{"formula": "Li3GaI6", "sg": "C2/m, monoclinic", "xc": "r²SCAN+rVV10", "density [g/cm³]": 3.82, "energy above competing phases [meV/atom]": 45, "cohesive energy [eV/atom]": 2.67}
{"formula": "K2O (dipotassium oxide)", "sg": "P-62m, hexagonal", "xc": "DFT-r2SCAN", "theoretical band gap [eV]": 2.67}
{"formula": "RbSc(SO4)2", "sg": "P-3, trigonal", "xc": "evGW0 from r²SCAN", "least direct gap by evGW0 [eV]": 9.47}
{"formula": "Fe2NiBe4Si2", "sg": "Fddd, orthorhombic", "xc": "DFT-r2SCAN", "net magnetic moment [μB per atom]": 0.00}
{"formula": "BaMn2UO6", "sg": "Fm-3m, cubic", "xc": "r²SCAN+U", "volume [Å³ per atom]": 18.1}
{"formula": "KAgPdO2", "sg": "Cmcm, orthorhombic", "xc": "DFT-HSE06", "volume [Å³ per atom]": 16.4}
{"formula": "Sr2Os2O7", "sg": "Fd-3m, cubic", "xc": "DFT-r2SCAN", "density [g/cm³]": 7.73, "energy above competing phases [meV/atom]": 55, "cohesive energy [eV/atom]": 5.54}
{"formula": "Sr3(BO3)P", "sg": "P63/mmc", "xc": "DFT-PBE", "formation energy [eV per atom]": -2.33}
{"formula": "Rb2Si4O9", "sg": "R-3m, rhombohedral", "xc": "DFT-r2SCAN", "density [g/cm³]": 3.60, "energy above competing phases [meV/atom]": 128, "cohesive energy [eV/atom]": 5.78, "experiment": "Rb2Si4O9 (amorphous): density = 2.862 g/cm³"}
{"formula": "Ag3AsS4 (silver thioarsenate)", "sg": "I-42m, tetragonal", "xc": "r²SCAN+rVV10", "net magnetic moment [μB per atom]": 0.00}
{"formula": "FeCl2 (ferrous chloride)", "sg": "Cmc2_1, orthorhombic", "xc": "r²SCAN+U+rVV10", "theoretical least direct gap [eV]": 2.75}
{"formula": "KTlCl2", "sg": "P4/mmm, tetragonal", "xc": "r²SCAN+rVV10", "formation energy [eV per atom]": -1.73}
{"formula": "Ni2OF3", "sg": "Amm2, orthorhombic", "xc": "DFT-HSE06", "largest atomic moment [μB]": 1.82, "magnetisation [T]": 0.00, "lead of parallel spins over the best other order [meV per magnetic atom]": -16}
{"formula": "colquiriite-type LiCaVF6", "sg": "P-31c, trigonal", "xc": "DFT-r2SCAN", "density [g/cm³]": 3.16, "energy above competing phases [meV/atom]": 0, "cohesive energy [eV/atom]": 5.10}
{"formula": "VCl2·2H2O", "sg": "C2/m, monoclinic", "xc": "DFT-PBE", "largest atomic moment [μB]": 2.17, "magnetisation [T]": 0.00, "lead of parallel spins over the best other order [meV per magnetic atom]": -86}
{"formula": "Ti2VSnB4", "sg": "P-6m2", "xc": "DFT-r2SCAN", "net magnetic moment [μB per atom]": 0.00}
{"formula": "Cu2BeO3", "sg": "I-4m2, tetragonal", "xc": "DFT-r2SCAN", "volume [Å³ per atom]": 9.3}
{"formula": "MgBr2 (magnesium bromide)", "sg": "P-3m1, trigonal", "xc": "DFT-HSE06", "theoretical least direct gap [eV]": 5.58, "experiment": "band gap = 8.2 eV"}
{"formula": "perovskite YbCoO3", "xc": "r²SCAN+U", "formation energy [eV per atom]": -2.37}
{"formula": "PbFeF7", "sg": "C2/m", "case": "transition: Néel", "xc": "r²SCAN+U fit to orders", "Curie-Weiss temperature by the fit to orders [K]": -153}
{"formula": "MnFeO3(OH)", "sg": "P2, monoclinic", "xc": "r²SCAN+rVV10", "shear modulus [GPa]": 110, "Young's modulus [GPa]": 278}
{"formula": "perovskite LiEuH3", "xc": "DFT-HSE06", "theoretical band gap [eV]": 0.73}
{"formula": "Li5CuO4", "sg": "P-1, triclinic", "case": "no spin", "xc": "DFT-r2SCAN", "density [g/cm³]": 3.11, "cohesive energy [eV/atom]": 4.02}
{"formula": "La2ReO5", "sg": "C2/m, monoclinic", "xc": "DFT-r2SCAN", "theoretical band gap [eV]": 1.23}